First-principles data

[rev-vdW-DF2] bare WC(0001), ending in W, ordered monolayer of the phosphonic acid C12H27O3P (R-PO(OH)2 → RPO3H* + ½ H2, R = dodecyl), coverage 3.9 molecules nm⁻², 2 per surface cell: number of gauche defects in the chains = 0 per cell, ⟨N_bonds⟩ (molecule–surface) = 3 per molecule, mean molecule–substrate oxygen–tungsten bond distance = 2.26 Å
[rev-vdW-DF2] bare wurtzite ZnO(10-10), ordered monolayer of the thiol C11H24S (R-SH → RS* + H*, R = undecyl, H* on a surface anion), 2.98 molecules per nm², 1 per cell: number of gauche defects in the chains = 0 per cell, ⟨N_bonds⟩ (molecule–surface) = 2 per molecule, mean molecule–substrate sulfur–zinc bond distance = 2.42 Å
[rev-vdW-DF2] bare (010) facet of the β polymorph of Ga2O3, ordered monolayer of the phosphonic acid C4H11O3P (R-PO(OH)2 → RPO3H* + H*, R = butyl, H* on a surface anion), coverage 1.46 molecules nm⁻², 1 per surface cell (remark: protons moved, so the layer isn't quite the equation's product): number of gauche defects in the chains = 0 per cell, ⟨N_bonds⟩ (molecule–surface) = 2 per molecule, mean molecule–substrate oxygen–gallium bond distance = 1.85 Å
[rev-vdW-DF2] (111) face of bare aluminum, ordered monolayer of the phosphonic acid C4H11O3P (R-PO(OH)2 → RPO3* + H2, R = butyl), coverage 4.84 molecules nm⁻², 1 per surface cell (remark: the molecules pull a cation off the surface, and may etch it): number of gauche defects in the chains = 0 per cell, ⟨N_bonds⟩ (molecule–surface) = 3 per molecule, mean molecule–substrate oxygen–aluminum bond distance = 1.80 Å
[rev-vdW-DF2] (110) face of bare copper, ordered monolayer of the carboxylic acid C9H18O2 (R-COOH → RCOO* + ½ H2, R = octyl), coverage 3.72 molecules nm⁻², 1 per surface cell: number of gauche defects in the chains = 0 per cell, ⟨N_bonds⟩ (molecule–surface) = 2 per molecule, mean molecule–substrate oxygen–copper bond distance = 1.94 Å
[rev-vdW-DF2] (111) face of bare nickel, ordered monolayer of the phosphonic acid C18H39O3P (R-PO(OH)2 → RPO3H* + ½ H2, R = octadecyl), coverage 3.85 molecules nm⁻², 1 per surface cell: number of gauche defects in the chains = 0 per cell, ⟨N_bonds⟩ (molecule–surface) = 2 per molecule, mean molecule–substrate oxygen–nickel bond distance = 1.96 Å
[rev-vdW-DF2] hydroxylated monoclinic-phase ZrO2 (-111), bridging OH density 4.5 per nm², ordered monolayer of the silanetriol C10H7F17O3Si (O-H* + R-Si(OH)3 → O-Si(OH)2R* + H2O, R = 1H,1H,2H,2H-perfluorodecyl), coverage 2.25 molecules nm⁻², 1 per surface cell (remark: the silanes aren't cross-linked; protons moved, so the layer isn't quite the equation's product; includes a rearrangement of the surface): number of gauche defects in the chains = 0 per cell, ⟨N_bonds⟩ (molecule–surface) = 2 per molecule, Si–O adsorption bond length (Si of the molecule, O of the surface) = 1.64 Å, O–Zr adsorption bond length (O of the molecule, Zr of the surface) = 2.20 Å
[rev-vdW-DF2] clean RuAl(110), ordered monolayer of the amine C4H11N (R-NH2 → RNH2*, R = butyl), coverage 3.99 molecules nm⁻², 1 per surface cell (remark: r2SCAN+rVV10's magnetism here may be an artefact): number of gauche defects in the chains = 0 per cell, ⟨N_bonds⟩ (molecule–surface) = 1 per molecule, N–Ru adsorption bond length (N of the molecule, Ru of the surface) = 2.24 Å
[rev-vdW-DF2] hydroxylated α-Al2O3(0001), with 15.3 bridging OH per nm², ordered monolayer of the silanetriol C6H7F9O3Si (O-H* + R-Si(OH)3 → O-Si(OH)2R* + H2O, R = 1H,1H,2H,2H-perfluorohexyl), 3.41 molecules per nm², 2 per cell (remark: the silanes aren't cross-linked): number of gauche defects in the chains = 0 per cell, ⟨N_bonds⟩ (molecule–surface) = 1 per molecule, mean molecule–substrate silicon–oxygen bond distance = 1.64 Å
[rev-vdW-DF2] bare tetragonal W2N(001), of the β-Mo2N type, ordered monolayer of the amine C12H27N (R-NH2 → RNH2*, R = dodecyl), 5.46 molecules per nm², 1 per cell: number of gauche defects in the chains = 0 per cell, ⟨N_bonds⟩ (molecule–surface) = 1 per molecule, N–W adsorption bond length (N of the molecule, W of the surface) = 2.26 Å